Simulation summary

## SiBr2N(CH3)2 adsorbed on Si-terminated HfSi(210) (axes b < c < a)
rev-vdW-DF2 results
remark: a bond is so stretched that an adsorbate may be little more than its pieces; some starts fell apart, so it may be short-lived
Si–Br bond length in the adsorbate: 2.67 Å